Simulation summary

Crystal; Space group; Case; Theory; Result
CoZnTe2; P-3m1; +1.5% uniaxial strain along [11-20]; PBEsol; "electronic DOS in a window of about ±0.2 eV centered on the Fermi energy 0.694 states/eV per atom; average Fermi velocity 4.389 10⁵ m/s; energy difference ΔE with respect to the unstrained lattice 0.827 meV per atom; uniaxial normal stress (compression negative) 1.130 GPa"
orthorhombic Ru7Pt3; Amm2, No. 38; -; PET-MAD-S 1.6 (machine-learned potential); frequency of the lowest Γ-point optical mode (negative values denote imaginary frequencies) 62.81 cm^-1